AgCuScSe3 (Cmcm) by r2SCAN+rVV10 → EFG V_zz (Ag) 2.40 ×10²¹ V/m², electric field gradient asymmetry η at the silver nucleus 0.74, EFG V_zz (Cu) 1.07 ×10²¹ V/m², electric field gradient asymmetry η at the copper nucleus 0.61, absolute value of eQV_zz/h at the copper nucleus 5.72 MHz, highest nuclear quadrupole resonance frequency of copper 3.03 MHz
C10H16MnO9S (P21) by r2SCAN+rVV10 → EFG V_zz (Mn) 1.49 ×10²¹ V/m², electric field gradient asymmetry η at the manganese nucleus 0.59, absolute value of eQV_zz/h at the manganese nucleus 11.9 MHz, highest nuclear quadrupole resonance frequency of manganese 3.36 MHz, EFG V_zz (S) -25.5 ×10²¹ V/m², electric field gradient asymmetry η at the sulfur nucleus 0.65
Ca2Ga3Ir4Mg (P-4m2) by r2SCAN meta-GGA → EFG V_zz (Ca) 0.34 ×10²¹ V/m², electric field gradient asymmetry η at the calcium nucleus 0.35, absolute value of eQV_zz/h at the calcium nucleus 0.339 MHz, highest nuclear quadrupole resonance frequency of calcium 0.072 MHz, EFG V_zz (Mg) 0.08 ×10²¹ V/m², electric field gradient asymmetry η at the magnesium nucleus 0.00
C6Ti5W (C2/m) by r2SCAN meta-GGA → EFG V_zz (W) 0.80 ×10²¹ V/m², electric field gradient asymmetry η at the tungsten nucleus 0.14
Bi3Ga5O12 (Ia-3d) by r2SCAN meta-GGA → EFG V_zz (Bi) -18.3 ×10²¹ V/m², electric field gradient asymmetry η at the bismuth nucleus 0.68, absolute value of eQV_zz/h at the bismuth nucleus 186 MHz, highest nuclear quadrupole resonance frequency of bismuth 29.9 MHz, EFG V_zz (O) 5.18 ×10²¹ V/m², electric field gradient asymmetry η at the oxygen nucleus 0.46
NiPd2Ti3 (Cmmm) by r2SCAN meta-GGA → EFG V_zz (Ni) -1.04 ×10²¹ V/m², electric field gradient asymmetry η at the nickel nucleus 0.06, absolute value of eQV_zz/h at the nickel nucleus 4.06 MHz, highest nuclear quadrupole resonance frequency of nickel 2.03 MHz
Ca7Sb3N2 (Cmmm) by r2SCAN meta-GGA → EFG V_zz (N) -0.98 ×10²¹ V/m², electric field gradient asymmetry η at the nitrogen nucleus 0.31, absolute value of eQV_zz/h at the nitrogen nucleus 0.484 MHz, highest nuclear quadrupole resonance frequency of nitrogen 0.400 MHz
In2La5Si (Pbam) by r2SCAN meta-GGA → EFG V_zz (In) 6.10 ×10²¹ V/m², electric field gradient asymmetry η at the indium nucleus 0.59, absolute value of eQV_zz/h at the indium nucleus 114 MHz, highest nuclear quadrupole resonance frequency of indium 18.4 MHz, EFG V_zz (Si) 2.25 ×10²¹ V/m², electric field gradient asymmetry η at the silicon nucleus 0.52
BF2GaO3Ra (P63/m) by r2SCAN meta-GGA → EFG V_zz (Ra) 1.15 ×10²¹ V/m², electric field gradient asymmetry η at the radium nucleus 0.00, EFG V_zz (Ga) 6.12 ×10²¹ V/m², electric field gradient asymmetry η at the gallium nucleus 0.00, absolute value of eQV_zz/h at the gallium nucleus 25.3 MHz, highest nuclear quadrupole resonance frequency of gallium 12.6 MHz
AuInTm (P-62m) by r2SCAN meta-GGA → EFG V_zz (In) -6.70 ×10²¹ V/m², electric field gradient asymmetry η at the indium nucleus 0.57, absolute value of eQV_zz/h at the indium nucleus 125 MHz, highest nuclear quadrupole resonance frequency of indium 20.3 MHz
Ni2ScSn2V (Pmn21) by r2SCAN meta-GGA → EFG V_zz (Sc) 0.99 ×10²¹ V/m², electric field gradient asymmetry η at the scandium nucleus 0.38, absolute value of eQV_zz/h at the scandium nucleus 5.25 MHz, highest nuclear quadrupole resonance frequency of scandium 1.11 MHz, EFG V_zz (V) -1.91 ×10²¹ V/m², electric field gradient asymmetry η at the vanadium nucleus 0.28
Ag4NiO6Te (P-1) by r2SCAN+U → EFG V_zz (Ni) 0.91 ×10²¹ V/m², electric field gradient asymmetry η at the nickel nucleus 0.48, absolute value of eQV_zz/h at the nickel nucleus 3.56 MHz, highest nuclear quadrupole resonance frequency of nickel 1.84 MHz, EFG V_zz (Te) -2.05 ×10²¹ V/m², electric field gradient asymmetry η at the tellurium nucleus 0.21
Ir4Mg (I4/m) by r2SCAN meta-GGA → EFG V_zz (Mg) 0.37 ×10²¹ V/m², electric field gradient asymmetry η at the magnesium nucleus 0.00, absolute value of eQV_zz/h at the magnesium nucleus 1.79 MHz, highest nuclear quadrupole resonance frequency of magnesium 0.538 MHz
PdSi2Sr2 (C2/m) by r2SCAN meta-GGA → EFG V_zz (Pd) 14.2 ×10²¹ V/m², electric field gradient asymmetry η at the palladium nucleus 0.05, absolute value of eQV_zz/h at the palladium nucleus 226 MHz, highest nuclear quadrupole resonance frequency of palladium 67.7 MHz
PSc2Te (R-3m) by r2SCAN meta-GGA → EFG V_zz (Sc) 0.23 ×10²¹ V/m², electric field gradient asymmetry η at the scandium nucleus 0.00, absolute value of eQV_zz/h at the scandium nucleus 1.22 MHz, highest nuclear quadrupole resonance frequency of scandium 0.261 MHz, EFG V_zz (P) 0.06 ×10²¹ V/m², electric field gradient asymmetry η at the phosphorus nucleus 0.00
BaMg6Zn3 (P21/m) by r2SCAN meta-GGA → EFG V_zz (Ba) 4.84 ×10²¹ V/m², electric field gradient asymmetry η at the barium nucleus 0.88, absolute value of eQV_zz/h at the barium nucleus 27.6 MHz, highest nuclear quadrupole resonance frequency of barium 15.5 MHz
GaNi2Ta2 (Cmmm) by r2SCAN meta-GGA → EFG V_zz (Ta) -5.10 ×10²¹ V/m², electric field gradient asymmetry η at the tantalum nucleus 0.80, absolute value of eQV_zz/h at the tantalum nucleus 391 MHz, highest nuclear quadrupole resonance frequency of tantalum 78.1 MHz, EFG V_zz (Ni) 4.27 ×10²¹ V/m², electric field gradient asymmetry η at the nickel nucleus 0.70
B4CrTm (Pbam) by r2SCAN meta-GGA → EFG V_zz (Cr) 2.24 ×10²¹ V/m², electric field gradient asymmetry η at the chromium nucleus 0.67, absolute value of eQV_zz/h at the chromium nucleus 8.12 MHz, highest nuclear quadrupole resonance frequency of chromium 4.36 MHz
Cl3CuH2O2Pb2 (I41/acd) by r2SCAN+rVV10 → EFG V_zz (Pb) -28.0 ×10²¹ V/m², electric field gradient asymmetry η at the lead nucleus 0.07, EFG V_zz (Cu) -2.01 ×10²¹ V/m², electric field gradient asymmetry η at the copper nucleus 0.39, absolute value of eQV_zz/h at the copper nucleus 10.7 MHz, highest nuclear quadrupole resonance frequency of copper 5.47 MHz
Rb2ReBr4F2 (C2/m) by r2SCAN+rVV10 → EFG V_zz (F) 10.5 ×10²¹ V/m², electric field gradient asymmetry η at the fluorine nucleus 0.04
Co2CuNNi (P4/mmm) by r2SCAN meta-GGA → EFG V_zz (N) 0.84 ×10²¹ V/m², electric field gradient asymmetry η at the nitrogen nucleus 0.00, absolute value of eQV_zz/h at the nitrogen nucleus 0.417 MHz, highest nuclear quadrupole resonance frequency of nitrogen 0.313 MHz
Au4BiPd3 (I4/mmm) by r2SCAN meta-GGA → EFG V_zz (Bi) 33.1 ×10²¹ V/m², electric field gradient asymmetry η at the bismuth nucleus 0.00, absolute value of eQV_zz/h at the bismuth nucleus 337 MHz, highest nuclear quadrupole resonance frequency of bismuth 56.2 MHz
CaSi6Sr9 (I4/m) by r2SCAN meta-GGA → EFG V_zz (Ca) 4.66 ×10²¹ V/m², electric field gradient asymmetry η at the calcium nucleus 0.00, absolute value of eQV_zz/h at the calcium nucleus 4.60 MHz, highest nuclear quadrupole resonance frequency of calcium 0.986 MHz
Li2ThSb2 (P-3m1) by r2SCAN+rVV10 → EFG V_zz (Li) 0.00 ×10²¹ V/m², EFG V_zz (Th) 1.23 ×10²¹ V/m², electric field gradient asymmetry η at the thorium nucleus 0.00, absolute value of eQV_zz/h at the thorium nucleus 92.8 MHz, highest nuclear quadrupole resonance frequency of thorium 27.8 MHz, EFG V_zz (Sb) 1.17 ×10²¹ V/m²